Simulation summary

gaseous Si(NMe2)2(OiPr)⁺, singlet, cation of: bis(dimethylamido)(isopropoxo)silicon / ωB97X-D3(BJ) / q_Hirshfeld(Si): 0.67 e / Hirshfeld charge on each NMe2 ligand: 0.14 e / Hirshfeld charge on the isopropoxide ligand: 0.05 e
gas-phase dissociative ionization e⁻ + IrCp(CO)(PMe3) → IrCp(CO) + PMe3⁺ + 2 e⁻ / PBE0-D3(BJ)//ωB97X-D3(BJ) (remark: not checked against measurements; a ground state's spin is unsure) / thermodynamic threshold energy at 0 K: 10.77 eV
an isolated pair of neutral Cu and Zr atoms, lowest electronic state found / scalar-relativistic r2SCAN / energy of the next electron configuration found above the lowest at 0.7 Å separation: 0.41 eV / energy of the next electron configuration found above the lowest at 0.8 Å separation: 0.43 eV / energy of the next electron configuration found above the lowest at 0.9 Å separation: 0.41 eV / energy of the next electron configuration found above the lowest at 1 Å separation: 0.24 eV / energy of the next electron configuration found above the lowest at 1.1 Å separation: 0.36 eV / energy of the next electron configuration found above the lowest at 1.2 Å separation: 0.33 eV
4H-SiC [P63mc], In on C's site, 4H polytype, hexagonal (h) C site, charge -1, no free-carrier scattering, 1e20 defects/cm³, averaged over directions / HSE06 (partly with r2SCAN force constants) + T-matrix and Boltzmann transport (remark: the same calculation in r2SCAN missed its lab check on dopants that give free carriers; the defect's scattering is probably a little low; from a small supercell, whose images affect the defect strongly) / κ_L reduction at 300 K: 70 % / increase in inverse thermal conductivity at 300 K: 4.8 m K/kW
gaseous MoCl(CO)4, name: tetracarbonylchloromolybdenum / ωB97M-V//ωB97X-D3(BJ) / contribution of molybdenum 4d atomic orbitals to the molecular orbital holding the excess electron in the relaxed anion: 54 % / contribution of oxygen 2p atomic orbitals to the molecular orbital holding the excess electron in the relaxed anion: 20 % / contribution of carbon 2p atomic orbitals to the molecular orbital holding the excess electron in the relaxed anion: 15 % / contribution of chlorine 3p atomic orbitals to the molecular orbital holding the excess electron in the relaxed anion: 6 % / √⟨r²⟩ of the excess-electron orbital at the anion's equilibrium structure: 1.9 Å
Rh(CH2CHCH2)3(ads) → Rh(CH2CHCH2)2(CH2CHCH)(ads) + H(ads) on Rh(111) at a NH precoverage of 5.7 nm⁻², lateral cell area: 1.57 nm² / rev-vdW-DF2 (remark: this method missed its lab check on clean surfaces' barriers; the barrier may be too low, as DFT didn't follow the whole path; DFT didn't follow the whole path; it binds differently on the clean surface) / transition-state destabilization relative to the clean surface, both energies referenced to the gas (positive = less stable): 0.87 eV
amorphous InGaZnO4 cooled from the melt at 270 K/ps, Zn atom (bonded to 4 O; to 3 O without the defect; 3.68 Å from the defect) at interstitial H (charge -1; as a hydroxyl; nearest metals Zn at 2.4 Å, Ga at 2.4 Å, Ga at 2.8 Å, Ga at 3.4 Å and Ga at 3.6 Å) / LAK on r2SCAN geometries (remark: such values missed their lab check; a learned potential made the glass; metals trap two of the electrons, and in HSE06 such forms are almost never as stable as charge +1; includes a lasting rearrangement of the glass) / zinc-67 quadrupolar coupling C_Q: 42.3 MHz
polar orthorhombic (Pca21) ZrO2 with Mg on 3.12% of the cation sites and compensating vacancies on 1.56% of the O sites, (001) thin film, in-plane biaxial strain -2%, one Zr31MgO63 quasirandom supercell, homogeneous ferroelectric switching with the path passing through the tetragonal polymorph / r2SCAN+rVV10 (remark: not checked against measurements) / ΔE_sw (switching barrier): 33.8 meV per formula unit / energy of the switched state relative to the initial state, with the dopant sites unchanged: 10.0 meV per formula unit / half the switched polarization along c: 55.6 μC cm⁻²
metathesis reaction RhF6 + BH3 → RhHF5 + BH2F in the gas phase / ωB97X-D3(BJ) / newly formed B–F bond distance in product 2: 1.32 Å / Mayer's bond order for the new boron-fluorine bond in the second-listed product: 1.21 / Hirshfeld charge at the B center of the second product: 0.26 e
adsorbed Ta(CH3)2 + adsorbed H → adsorbed Ta(CH3) + adsorbed CH4 on Si-terminated TaSi2(10-12) / rev-vdW-DF2 (remark: this method missed its lab check) / reaction barrier referenced to the separately adsorbed reactants: 0.78 eV
(111) surface of silicon with one Br atop every top-layer Si atom, etch step (*Si)2SiBr2 + HBr(g) → (*Si)SiBr3 + *SiH (HBr breaking the Si-Si back bond; once the site has reacted with 1 HBr), A = 1.15 nm² per surface cell / r2SCAN+rVV10 (remark: includes the strain of a crowded layer; other bonds change too) / zero-point contribution to the reaction energy, referenced to the separated reactants and taken to the product: 0.05 eV
H atom loss from gaseous BH(NH3) to form B(NH3) / B2GP-PLYP-D3(BJ)//ωB97X-D3(BJ) (remark: not checked against measurements; a ground state's spin is unsure) / bond dissociation energy at 0 K: 3.54 eV